First-principles data

r²SCAN gives ZrNbVGe6 (No. 3) a mean distance from Zr to its 10 nearest neighbours of 2.825 Å and a mean distance from Nb to its 10 nearest neighbours of 2.807 Å.
LDA predicts that a (0 1 0)-oriented surface of Cs2Cd2OSe2 (No. 12) (10.8 Å thick) has a computed smallest direct gap of 1.516 eV.
r2SCAN+SOC gives a neutral La-on-Ta antisite in LaTa2Ir2 (I4/mmm) (25-atom cell, from the pure elements) (remark: doubtful: it includes the strain energy of another functional's geometry) a formation energy of 1.24 eV.
GGA-PBEsol predicts that a Cu-on-Ru substitution in Ba3CaRu2O9 (No. 164) (doped with 25% copper) has a spin polarisation near the Fermi level of 32.27 %.
vdW-DF-cx gives BaTaSe3 (No. 194) a computed band gap of 0.00 eV.
r²SCAN predicts that ordered CdTe0.5Se0.5 (No. 26) has a mean electron effective mass of 0.09 m_e.
r2SCAN+D3(BJ)-ATM gives a neutral Ag-site vacancy in Au2Ag (No. 63) (36 atoms per supercell) a density of states within about 0.4 eV of the Fermi level of 0.263 states/eV per atom.
r2SCAN+rVV10 gives MnRh2Al (Fm-3m) a volume of 13.4 Å³/atom.
MACE-MPA-0 (machine-learned potential) predicts that Rh2AgAuP4O16 (C2/m) has a volume of 13.2 Å³/atom.
r2SCAN+rVV10 gives a N-on-O substitution (site 3 of 3) in double perovskite Ca2NiWO6 (1 of 24 replaced) a net spin moment of the cell of 7 μB and a largest spin moment on one atom of 1.668 μB.
r²SCAN gives NiCo2Ge2 (No. 51) a density of states within about 0.4 eV of the Fermi level of 0.638 states/eV per atom.
HSE predicts that a (11-20)-oriented surface of SrVZnF6 (No. 149) (8.1 Å thick) has an electron affinity of 2.30 eV.